GGA-PBEsol predicts that Mg3CdTeS3 (R3m, No. 160) (+1% [11-20] uniaxial strain, lateral dimensions fixed) has an E(ε) − E(0) of 0.608 meV per atom and a tension-positive uniaxial stress of 0.764 GPa.
PET-OMat-S+D3(BJ) (machine-learned potential) gives RuAsP (Pmn21) (+2% biaxial strain in the (001) plane) an E(ε) − E(0) of 14.12 meV per atom and a mean in-plane stress σ∥ (positive = tensile) of 7.056 GPa.
MACE-MPA-0 (machine-learned potential) gives orthorhombic gadolinium scandate (under uniaxial strain of -3% in the [001] direction) an E(ε) − E(0) of 7.334 meV per atom and a tension-positive uniaxial stress of -5.945 GPa.
SevenNet-l3i5 (machine-learned potential) predicts that VCrPt4 (Pmmm, No. 47) (+3% [010] uniaxial strain, lateral dimensions fixed) has an E(ε) − E(0) of 8.967 meV per atom and a tension-positive uniaxial stress of 6.268 GPa.